Computed values

HSE06 gives a dangling bond on a Ge atom back-bonded to three Ge atoms, with Cl added, near the interface between SiO<sub>2</sub> and Ge(001) (1.0 Å into the Ge from interface 2) (remark: one site in one model; the site was built around H, so may be tight; a lower structure may be missing; not checked against measurements) a binding energy with respect to atomic Cl (positive = exothermic binding), q = 0 → 0 of 3.12 eV, a binding energy referenced to a single Cl atom in vacuum (p-type limit with E<sub>F</sub> at the Ge VBM, positive for exothermic binding) of 3.05 eV, a binding energy E<sub>b</sub> with respect to a free Cl atom (E<sub>F</sub> at Ge mid-gap, E<sub>b</sub> > 0 if bound) of 2.71 eV and an energy required to remove Cl as a free atom with E<sub>F</sub> at the bottom of the Ge conduction band of 2.38 eV. r2SCAN predicts that the Cl-decorated Si dangling-bond defect (two Si-Si back bonds, one Si-O back bond) close to the Si(001)-Al<sub>2</sub>O<sub>3</sub> interface (0.6 Å into the Si from interface 1, the upper (001) face of Si against Al2O3) (remark: one site in one model; the site was built around H, so may be tight; a lower structure may be missing; not checked against measurements) has a binding energy with respect to atomic Cl (positive = exothermic binding), q = 0 → 0 of 3.60 eV, a binding energy referenced to a single Cl atom in vacuum (p-type limit with E<sub>F</sub> at the Si VBM, positive for exothermic binding) of 3.27 eV, a binding energy E<sub>b</sub> with respect to a free Cl atom (E<sub>F</sub> at Si mid-gap, E<sub>b</sub> > 0 if bound) of 3.60 eV and an energy required to remove Cl as a free atom with E<sub>F</sub> at the bottom of the Si conduction band of 3.51 eV. r2SCAN predicts that the oxygen-vacancy–chlorine complex near the interface of a-SiO<sub>2</sub>-capped β-Ga<sub>2</sub>O<sub>3</sub>(-201) (1.0 Å into the β-Ga2O3 from interface 1) (remark: one site in one model; not checked against measurements) has a binding energy with respect to atomic Cl (positive = exothermic binding), q = +1 → +1 of 4.30 eV, a binding energy with respect to atomic Cl (positive = exothermic binding), q = 0 → 0 of 2.50 eV, a binding energy (positive if bound) relative to a free Cl atom (Fermi level at the VBM of β-Ga2O3) of 2.63 eV, a binding energy (positive if bound) relative to a free Cl atom (Fermi level at mid-gap of β-Ga2O3) of 4.14 eV and a binding energy (positive if bound) relative to a free Cl atom (Fermi level at the CBM of β-Ga2O3) of 2.69 eV. HISS gives an As dangling bond (backed by two Ga and one In) with added Cl near the interface of Al2O3 on In0.5Ga0.5As(110) (0.6 Å into the In0.5Ga0.5As from interface 1, the upper (110) face of In0.5Ga0.5As against Al2O3) (remark: one site in one model; the defect moves or rebonds away from this site; the site was built around H, so may be tight; a lower structure may be missing; the passivant doesn't stay bonded at the defect; its depth differs with its charge; not checked against measurements) a binding energy with respect to atomic Cl (positive = exothermic binding), q = -1 → -1 of 2.26 eV, a Cl binding energy E<sub>b</sub> (free-atom reference, positive if bound, E<sub>F</sub> at In<sub>0.5</sub>Ga<sub>0.5</sub>As midgap) of 2.26 eV and an energy gain on capture of a neutral Cl atom from vacuum (Fermi level at the In<sub>0.5</sub>Ga<sub>0.5</sub>As conduction-band minimum, positive if exothermic) of 2.62 eV.